At the DFT (r2SCAN) level, NbFeAs (Pnma) shows a logarithmic volume derivative of the magnetic moment of 1.53 and a modulus of hydrostatic compression of 161 GPa.
According to DFT (r2SCAN), intermetallic Ni3PtGa3Al (No. 146) has a L* of 77, a colour parameter a* of -2, a CIELAB b* of 1 and a CIE 1976 a,b chroma of 3.
According to DFT (r2SCAN), Sr4GeP (No. 123) has an optical reflectivity R at 450 nm of 31 %, an optical reflectivity R at 550 nm of 28 %, an optical reflectivity R at 633 nm of 30 % and an optical reflectivity R at 650 nm of 29 %.
According to r2SCAN+rVV10, PdTcO5 (P1) has a CB effective mass mn* within the layers of 1.2 mₑ, an electron density-of-states effective mass of 6.1 mₑ, a NC (300 K) of 3.8e+20 per cm³, an energy separation to the next conduction band of the same spin of 0.91 eV, an E_CBM(opposite spin) − E_CBM of 0.03 eV and an effective hole mass of 2.9 mₑ.
According to DFT (r2SCAN), silver scandium selenide (AgScSe2) (No. 160) has a mean atoms-in-molecules (AIM) charge on Ag of 0.36 e, a mean atoms-in-molecules (AIM) charge on Sc of 1.80 e and a mean atoms-in-molecules (AIM) charge on Se of -1.08 e.
According to DFT (r2SCAN), intermetallic BaAu2GaSn (No. 129) has a L* of 81, a colour parameter a* of -3, a CIELAB b* of 8 and a CIE 1976 a,b chroma of 8.
According to DFT (r2SCAN), zirconium niobium ruthenium silicide (Zr2NbRu5Si2) (No. 127) has a C_abs/V of a small sphere in water (400–700 nm) of 7.4 μm²/μm³ and a C_abs/V of a small sphere in water (700–1350 nm) of 2.7 μm²/μm³.
According to DFT (r2SCAN), Y2ZnGa2 (P4/mbm) has an occupation n_4p per Ga atom of 2.5 and a Ga 4p-band center vs. EF (occupied states) of -2.17 eV.
At the r2SCAN+rVV10 level, C28H18Eu2N4O16S2 (No. 2) shows a Eu magnetic moment of 6.03 μ_B.
According to r2SCAN+U, Bi2ScCrO6 (P21/c) has a max. atomic-sphere spin moment ms of 2.44 μ_B, an average spin splitting in the highest 1 eV of occupied states of 0.042 eV, an average spin splitting within 1 eV above the conduction band minimum of 0.038 eV and a stabilization energy of the best altermagnetic state over the best competing magnetic state of 0.4 meV per magnetic atom.
According to DFT (r2SCAN), gold hafnium nitride (AuHf4N3) (No. 194) has an optical reflectivity R at 450 nm of 58 %, an optical reflectivity R at 550 nm of 62 %, an optical reflectivity R at 633 nm of 68 % and an optical reflectivity R at 650 nm of 68 %.
At the DFT (r2SCAN) level, orthorhombic MnCoGe shows an occupation n_4p per Ge atom of 3.3 and a Ge 4p-band center vs. EF (occupied states) of -4.19 eV.
According to r2SCAN shifted to the HSE06 gap, MgAl2Si6O16 (No. 1) has a photon energy hν at the 1 per micron onset of direct absorption of 7.63 eV, a computed onset–gap separation (E_onset − E_gap) of 0.96 eV, a photon energy hν at the 10 per micron onset of direct absorption of 8.81 eV, a direct optical absorption coefficient α at λ = 589 nm of 0.00 per μm and an ideal solar conversion efficiency of a 0.5 micron thick PV cell without phonon-assisted absorption of 0.0 %.
According to r2SCAN+rVV10 shifted to the HSE06 gap, CrPSe3 (Pnma) has a computed onset–gap separation (E_onset − E_gap) of 0.32 eV, a photon energy hν at the 10 per micron onset of direct absorption of 1.64 eV, a direct optical absorption coefficient α at λ = 589 nm of 26 per μm and an ideal solar conversion efficiency of a 0.5 micron thick PV cell without phonon-assisted absorption of 18.5 %.
According to DFT (r2SCAN), Sr5(PO4)3Cl (No. 176) has a mean atoms-in-molecules (AIM) charge on Sr of 1.68 e, a mean atoms-in-molecules (AIM) charge on P of 3.86 e, a mean atoms-in-molecules (AIM) charge on O of -1.60 e and a mean atoms-in-molecules (AIM) charge on Cl of -0.83 e.
According to DFT (r2SCAN), intermetallic ZrTiIn2 (No. 123) has an orbital-resolved DOS at EF for Zr 4d (eV⁻¹ per Zr atom) of 0.90, an orbital-resolved DOS at EF for Ti 3d (eV⁻¹ per Ti atom) of 0.73, an orbital-resolved DOS at EF for In 5s (eV⁻¹ per In atom) of 0.016 and an orbital-resolved DOS at EF for In 5p (eV⁻¹ per In atom) of 0.14.
According to r2SCAN+U, RbCrUO6 (P21/c) has an average spin moment per Cr atom including induced moments of 1 μ_B.
According to r2SCAN + SOC, mercury cadmium sulfide (HgCd2S3) (No. 36) has a magnitude of the valence-band spin splitting of 0.00 meV and a conduction-electron spin splitting of 0.00 meV.
At the DFT (r2SCAN) level, LaRuP2 (P21/m) shows a Fermi-level density of states of 0.42 per eV per atom.
According to DFT (r2SCAN), UBN (No. 63) has a Drude plasma energy ħΩ_p of 1.32 eV, an rms band velocity at the Fermi level of 1.64 ×10⁵ m/s, a ρ0λ product of 51.8 ×10⁻¹⁶ Ω m², a smallest intraband plasma frequency of 0.69 eV, a Drude plasma energy (maximum over directions) of 1.60 eV and a resistivity–mean free path product along the best axis of 39.5 ×10⁻¹⁶ Ω m².
At the DFT (r2SCAN) level, La3IrPt2 (C2/m) shows an optical reflectivity R at 450 nm of 39 %, an optical reflectivity R at 550 nm of 35 %, an optical reflectivity R at 633 nm of 35 % and an optical reflectivity R at 650 nm of 37 %.
At the DFT (r2SCAN) level, intermetallic Mg2CoGa8 (No. 123) shows a Drude plasma energy ħΩ_p of 6.23 eV, an rms band velocity at the Fermi level of 8.46 ×10⁵ m/s, a ρ0λ product of 11.7 ×10⁻¹⁶ Ω m², a smallest intraband plasma frequency of 5.32 eV, a Drude plasma energy (maximum over directions) of 6.64 eV and a resistivity–mean free path product along the best axis of 10.8 ×10⁻¹⁶ Ω m².
According to r2SCAN + SOC, NbOTe4Cl4 (No. 2) has a magnitude of the valence-band spin splitting of 0.00 meV, a valence-band spin-splitting coefficient α of 0.00 eV Å, a conduction-electron spin splitting of 0.00 meV and a CB spin-splitting coefficient α of 0.00 eV Å.
At the DFT (r2SCAN) level, Sr7GeN6 (No. 60) shows a hull distance of 0.0 meV atom⁻¹, an E_coh of 3.99 eV atom⁻¹ and a crystallographic density Dx of 4.87 g/cm3.
According to DFT (r2SCAN), hafnium niobium arsenide (HfNb2As) (No. 63) has a mean atoms-in-molecules (AIM) charge on Hf of 1.16 e, a mean atoms-in-molecules (AIM) charge on Nb of 0.24 e and a mean atoms-in-molecules (AIM) charge on As of -1.65 e.
According to DFT (r2SCAN), AgGaSiO4 (No. 82) has an average QTAIM atomic volume of Ag of 20.6 Å^3, an average QTAIM atomic volume of Ga of 8.8 Å^3, an average QTAIM atomic volume of Si of 2.7 Å^3 and an average QTAIM atomic volume of O of 16.0 Å^3.
At the DFT (r2SCAN) level, CaRhO3 (P21/m) shows a cell volume per atom of 11.2 Å^3/atom.
According to DFT (r2SCAN), intermetallic Pd2Pt2In (No. 15) has a DOS(EF) (with SOC) of 0.60 per eV per atom.
According to hybrid DFT (HSE06), Ba3Sb2O7 (No. 139) has a computed energy gap of 0.00 eV.
According to hybrid DFT (HSE06), cubic CsVF3 has a computed energy gap of 4.91 eV.
According to DFT (r2SCAN), platinum silver phosphide (Pt3AgP) (No. 12) has an interband ε2 at 3 eV of 9.8 and an interband ε2 at 5 eV of 8.2.
At the DFT (r2SCAN) level, strontium manganese rhodium antimonide (Sr2MnRh3Sb4) (No. 115) shows a Fermi-level density of states of 0.52 per eV per atom.